conversion of 5 gaseous Ti(CH$_{3}$CH(CH$_{3}$)O)4 and 3 gaseous SiCl$_{4}$ into solid Ti$_{5}$Si$_{3}$, 20 gaseous CH$_{3}$C(CH$_{3}$)O, 4 gaseous H$_{2}$ and 12 gaseous HCl
functional: r2SCAN+rVV10//rev-vdW-DF2
remark: this method missed its lab check, putting depositions too far uphill
reaction energy from total electronic energies: 42.03 eV
reaction free energy ΔG(T = 200 °C, p$_{i}$ = 1 bar for each gas): 17.37 eV
reaction free energy ΔG(T = 300 °C, p$_{i}$ = 1 bar for each gas): 12.95 eV
reaction free energy ΔG(T = 400 °C, p$_{i}$ = 1 bar for each gas): 8.55 eV

reaction Ti(CH3CH(CH3)O)4(g) + NH3(g) → TiN(s) + 3 CH3C(CH3)O(g) + CH3CH2CH3(g) + 3/2 H2(g) + H2O(g)
functional: r2SCAN+rVV10//rev-vdW-DF2
remark: this method missed its lab check, putting depositions too far uphill
reaction energy from total electronic energies: 3.05 eV
reaction free energy ΔG(T = 200 °C, p$_{i}$ = 1 bar for each gas): -0.84 eV
reaction free energy ΔG(T = 300 °C, p$_{i}$ = 1 bar for each gas): -1.52 eV
reaction free energy ΔG(T = 400 °C, p$_{i}$ = 1 bar for each gas): -2.20 eV

the reaction 8 HfN(s) + Hf(N(CH3)2)4(g) → 3 Hf3N4(s) + 2 C(s) + 6 CH4(g)
functional: rev-vdW-DF2
remark: this method missed its lab check, putting depositions too far uphill
reaction energy from total electronic energies: -6.84 eV
reaction free energy ΔG(T = 200 °C, p$_{i}$ = 1 bar for each gas): -9.88 eV
reaction free energy ΔG(T = 300 °C, p$_{i}$ = 1 bar for each gas): -10.42 eV
reaction free energy ΔG(T = 400 °C, p$_{i}$ = 1 bar for each gas): -10.93 eV

the reaction Mo(N(CH3)2)4(g) + 2 SiH4(g) → MoSi2(s) + 4 HN(CH3)2(g) + 2 H2(g)
functional: r2SCAN+rVV10//rev-vdW-DF2
remark: this method missed its lab check, putting depositions too far uphill
reaction energy from total electronic energies: -3.63 eV
reaction free energy ΔG(T = 200 °C, p$_{i}$ = 1 bar for each gas): -5.23 eV
reaction free energy ΔG(T = 300 °C, p$_{i}$ = 1 bar for each gas): -5.61 eV
reaction free energy ΔG(T = 400 °C, p$_{i}$ = 1 bar for each gas): -6.00 eV

reaction Co(Me-amd)2(g) + 4 SiH3Cl(g) → CoSi2(s) + 2 CH3CHNCH3(g) + 2 SiCl2(g) + 2 HCN(g) + 7 H2(g), Me-amd: N,N'-dimethylacetamidinate
functional: rev-vdW-DF2
remark: this method missed its lab check, putting depositions too far uphill
reaction energy from total electronic energies: 3.52 eV
reaction free energy ΔG(T = 200 °C, p$_{i}$ = 1 bar for each gas): -2.09 eV
reaction free energy ΔG(T = 300 °C, p$_{i}$ = 1 bar for each gas): -3.10 eV
reaction free energy ΔG(T = 400 °C, p$_{i}$ = 1 bar for each gas): -4.11 eV

reaction Ru(PhEt)(chd)(g) → Ru(s) + PhEt(g) + chd(g), PhEt: ethylbenzene, chd: 1,3-cyclohexadiene
functional: RPBE//rev-vdW-DF2
remark: this method missed its lab check, putting depositions too far uphill
reaction energy from total electronic energies: -1.13 eV
reaction free energy ΔG(T = 200 °C, p$_{i}$ = 1 bar for each gas): -2.07 eV
reaction free energy ΔG(T = 300 °C, p$_{i}$ = 1 bar for each gas): -2.26 eV
reaction free energy ΔG(T = 400 °C, p$_{i}$ = 1 bar for each gas): -2.44 eV

reaction 3/2 [RhCl(CO)2]2(g) + 8 SiH2I2(g) → Rh3Si4(s) + 4 SiI4(g) + 6 CO(g) + 13/2 H2(g) + 3 HCl(g)
functional: optB88-vdW//rev-vdW-DF2
remark: this method missed its lab check, putting depositions too far uphill
reaction energy from total electronic energies: 0.02 eV
reaction free energy ΔG(T = 200 °C, p$_{i}$ = 1 bar for each gas): -5.76 eV
reaction free energy ΔG(T = 300 °C, p$_{i}$ = 1 bar for each gas): -6.85 eV
reaction free energy ΔG(T = 400 °C, p$_{i}$ = 1 bar for each gas): -7.93 eV

reaction Cu(acac)2(g) + 5/2 [AlH(CH3)2]2(g) → CuAl(s) + 2 Al(acac)(CH3)2(g) + 2 Al(CH3)3(g) + 5/2 H2(g), acac: acetylacetonate
functional: rev-vdW-DF2
remark: this method missed its lab check, putting depositions too far uphill
reaction energy from total electronic energies: -4.03 eV
reaction free energy ΔG(T = 200 °C, p$_{i}$ = 1 bar for each gas): -6.03 eV
reaction free energy ΔG(T = 300 °C, p$_{i}$ = 1 bar for each gas): -6.41 eV
reaction free energy ΔG(T = 400 °C, p$_{i}$ = 1 bar for each gas): -6.80 eV

reaction 6 AlH3(N(CH3)3)(g) + 2 WOF4(g) → W(s) + WO2F2(g) + 6 AlF(g) + 6 N(CH3)3(g) + 9 H2(g)
functional: optB88-vdW//rev-vdW-DF2
remark: this method missed its lab check, putting depositions too far uphill
reaction energy from total electronic energies: 4.30 eV
reaction free energy ΔG(T = 200 °C, p$_{i}$ = 1 bar for each gas): -5.25 eV
reaction free energy ΔG(T = 300 °C, p$_{i}$ = 1 bar for each gas): -7.10 eV
reaction free energy ΔG(T = 400 °C, p$_{i}$ = 1 bar for each gas): -8.95 eV

reaction Ni(dmap)2(g) + 5/3 Al(CH3)3(g) → NiAl(s) + 2/3 AlH2(dmap)(g) + 4/3 CH3N(CH3)CH2C(CH3)O(g) + 5 CH3(g), dmap: 1-dimethylamino-2-propoxide
functional: rev-vdW-DF2
remark: this method missed its lab check, putting depositions too far uphill
reaction energy from total electronic energies: 7.53 eV
reaction free energy ΔG(T = 200 °C, p$_{i}$ = 1 bar for each gas): 3.64 eV
reaction free energy ΔG(T = 300 °C, p$_{i}$ = 1 bar for each gas): 2.96 eV
reaction free energy ΔG(T = 400 °C, p$_{i}$ = 1 bar for each gas): 2.29 eV

the reaction Zr(N(CH3)2)3Cp(g) + 4 AlH3(N(CH3)3)(g) → ZrAl3(s) + AlCp(g) + 4 N(CH3)3(g) + 3 CH3NCH2(g) + 15/2 H2(g)
functional: r2SCAN+rVV10//rev-vdW-DF2
remark: this method missed its lab check, putting depositions too far uphill
reaction energy from total electronic energies: 5.78 eV
reaction free energy ΔG(T = 200 °C, p$_{i}$ = 1 bar for each gas): -1.46 eV
reaction free energy ΔG(T = 300 °C, p$_{i}$ = 1 bar for each gas): -2.79 eV
reaction free energy ΔG(T = 400 °C, p$_{i}$ = 1 bar for each gas): -4.14 eV

reaction Sc(Me-amd)Cp2(g) + 15/8 SiH2Cl2(g) → ScSi(s) + 5/2 CpH(g) + 7/8 SiHCl3(g) + 3/2 HCN(g) + 17/8 H2(g) + 1/4 N2(g) + 9/8 HCl(g), Me-amd: N,N'-dimethylacetamidinate
functional: RPBE//rev-vdW-DF2
remark: this method missed its lab check, putting depositions too far uphill
reaction energy from total electronic energies: 5.55 eV
reaction free energy ΔG(T = 200 °C, p$_{i}$ = 1 bar for each gas): 1.40 eV
reaction free energy ΔG(T = 300 °C, p$_{i}$ = 1 bar for each gas): 0.66 eV
reaction free energy ΔG(T = 400 °C, p$_{i}$ = 1 bar for each gas): -0.08 eV

reaction HfCp2Cl2(g) + SiHCl3(g) + 7 H2(g) → HfSi(s) + 5 C2H4(g) + 5 HCl(g)
functional: optB88-vdW//rev-vdW-DF2
remark: this method missed its lab check, putting depositions too far uphill
reaction energy from total electronic energies: 5.94 eV
reaction free energy ΔG(T = 200 °C, p$_{i}$ = 1 bar for each gas): 4.98 eV
reaction free energy ΔG(T = 300 °C, p$_{i}$ = 1 bar for each gas): 4.65 eV
reaction free energy ΔG(T = 400 °C, p$_{i}$ = 1 bar for each gas): 4.35 eV

reaction 3/2 [Cu(Me-amd)]2(g) + 4 Al(CH3)3(g) → Cu3Al(s) + 3 Al(Me-amd)(CH3)2(g) + 6 CH3(g), Me-amd: N,N'-dimethylacetamidinate
functional: optB88-vdW//rev-vdW-DF2
remark: this method missed its lab check, putting depositions too far uphill
reaction energy from total electronic energies: 3.99 eV
reaction free energy ΔG(T = 200 °C, p$_{i}$ = 1 bar for each gas): 1.16 eV
reaction free energy ΔG(T = 300 °C, p$_{i}$ = 1 bar for each gas): 0.67 eV
reaction free energy ΔG(T = 400 °C, p$_{i}$ = 1 bar for each gas): 0.18 eV

reaction Co(tmeda)Cl2(g) + 2/3 NH3(g) → Co(s) + CH3N(CH3)CHCHN(CH3)CH3(g) + H2(g) + 1/3 N2(g) + 2 HCl(g), tmeda: tetramethylethylenediamine
functional: r2SCAN+rVV10//rev-vdW-DF2
remark: this method missed its lab check, putting depositions too far uphill
reaction energy from total electronic energies: 3.35 eV
reaction free energy ΔG(T = 200 °C, p$_{i}$ = 1 bar for each gas): 1.11 eV
reaction free energy ΔG(T = 300 °C, p$_{i}$ = 1 bar for each gas): 0.74 eV
reaction free energy ΔG(T = 400 °C, p$_{i}$ = 1 bar for each gas): 0.38 eV

reaction Ni(EtCp)2(g) + 14 NH3(g) → Ni(s) + 14 HCN(g) + 23 H2(g)
functional: optB88-vdW//rev-vdW-DF2
remark: this method missed its lab check, putting depositions too far uphill
reaction energy from total electronic energies: 28.30 eV
reaction free energy ΔG(T = 200 °C, p$_{i}$ = 1 bar for each gas): 9.01 eV
reaction free energy ΔG(T = 300 °C, p$_{i}$ = 1 bar for each gas): 6.11 eV
reaction free energy ΔG(T = 400 °C, p$_{i}$ = 1 bar for each gas): 3.14 eV